At the DFT-LDA level, Sr substituting for In in phi-AgIn2 (space group I4/mcm) (1 in 16) (remark: doubtful: it includes the strain energy of another functional's geometry) shows a substitutional energy of -1.17 eV.

According to r²SCAN, a neutral Sn-on-S antisite (next to 1 Pb and 5 Sn) in tetragonal PbSn₄S₅ (space group I4) (30-atom supercell) (remark: doubtful: the cells may differ in a second way, such as a distortion that only some of them made, so their differences needn't come from the stated change) has a largest host-atom relaxation distance of 0.631 Å.

At the rev-vdW-DF2 level, Ag substituting for Hf in OII-hafnium oxide (1 out of 8) (remark: doubtful: it includes the strain energy of another functional's geometry) shows a substitutional energy of 12.63 eV.

According to r²SCAN, Cd substituting for Cu (next to 2 Al, 6 Cu and 4 Pt) in triclinic Pt₄Cu₅Al (space group P1̄) (1 out of 15) has a lattice constant a of 4.432 Å, a lattice constant b of 5.310 Å, a length of lattice vector c of 6.188 Å, a mean distance between the dopant and its 12 nearest neighbours of 2.725 Å and a volumetric strain based on volume per atom of 1.786 %.

According to r2SCAN+SOC, a (112̄0)-oriented surface of trigonal AlNbCN (space group P3m1) (9.7 Å thick) has a density of states within about 0.2 eV of the Fermi energy of 0.296 states/eV per atom.

According to HISS, tetragonal Co₂Pt (space group I4/mmm) has a net spin moment of 1.43 μ_B/atom.

At the MACE-MPA-0 (machine-learned potential) level, Sc4Ni6Sn3Ge (space group Pm) shows a volume of 16.6 Å3/atom.

According to GGA-PBEsol, a (010)-oriented surface of orthorhombic V₄Pd (space group Fmmm) (6.4 Å thick) has a density of states within about 0.2 eV of the Fermi energy of 1.115 states/eV per atom.

According to PET-OMat-S (machine-learned potential), orthorhombic CoPdPt₇ (space group Fmm2) has a G_VRH of 65.04 GPa, an E_Hill of 177.5 GPa, an ω_max(Γ) of the simulation cell of 195.4 cm-1, an isotropic Poisson ratio (VRH) of 0.364, a polycrystalline longitudinal sound velocity of 4.042 km s⁻¹ and a shear sound speed (polycrystalline) of 1.867 km s⁻¹.

At the HSE level, orthorhombic Ca₂PdCuAl₄ (space group Amm2) shows a calculated band gap of 0.00 eV.

According to r²SCAN, HfZr2SiC4 (space group P3m1) has a volume of 14.8 Å3/atom.

At the HSE level, AuBiAs (space group P213) shows a density of states within about 0.4 eV of the Fermi energy of 0.378 states/eV per atom.

At the BEEF-vdW level, RuCu3Al8 (space group Pm-3m) shows a density of states within about 0.4 eV of the Fermi energy of 0.415 states/eV per atom.

According to HISS+SOC, a (10-10) film of SrAl (about 12 Å thick, with Zn for the outermost Al) has a calculated band gap of 0.00 eV.

At the r²SCAN level, Cl substituting for S in rhombohedral Na₃VO₃S (space group R3c) (1 out of 4) shows a lattice constant a of 8.544 Å, a length of lattice vector c of 12.03 Å, a mean distance between the dopant and the closest atom of 2.345 Å and a volumetric strain based on volume per atom of 0.145 %.

According to AM05, a neutral vacancy on the Co sublattice in cubic TiRhCo₄ (space group F4̄3m) (vs. pure elements, 24 atoms/cell) (remark: doubtful: it includes the strain energy of another functional's geometry) has a ΔE_f of 1.41 eV.

According to HSE06+D3(BJ), an atomically thin sheet of orthorhombic TaMoSe₄ (space group Pmma) (number of layers: 1) has a calculated band gap of 0.00 eV.

At the AM05 level, the (11-20) surface of AgIn3 (space group P-6m2) (8.1 Å film) shows a density of states within about 0.2 eV of the Fermi energy of 0.443 states/eV per atom.

According to HSE, the (100) surface of Ti3Zn2Ga (space group Cmmm) (7.9 Å film) has a calculated band gap of 0.00 eV.

At the AM05 level, a neutral vacancy on the Cu sublattice in cubic NbPtCu₄ (space group F4̄3m) (24-atom supercell) (remark: doubtful: the average over energy may be far from the value at the Fermi level itself, and can even change the other way) shows a density of states within about 0.4 eV of the Fermi energy of 0.466 states/eV per atom.

According to r²SCAN, tetragonal Ba₄MgCuGe₄O₁₄ (space group P4̄) has a maximum spin magnetic moment on a single atom of 0.686 μ_B and an excess enthalpy over a mechanical mixture of P4̄21m Ba₂CuGe₂O₇ and P4̄21m Ba₂MgGe₂O₇ of 0.967 meV/atom.

At the HSE level, Na substituting for Si in hexagonal WSi2 (space group P6222) (1 in 18) shows a calculated HOMO-LUMO gap of 0.000 eV.

According to HSE, Cr substituting for P in tetragonal CuPN₂ (space group I4̄2d) (1 out of 8) (remark: doubtful) has a substitutional energy of 1.47 eV.

According to GGA-PBEsol, Mn substituting for Pt in A15 Nb₃Pt (1 out of 8) has a density of states within about 0.4 eV of the Fermi energy of 1.001 states/eV per atom.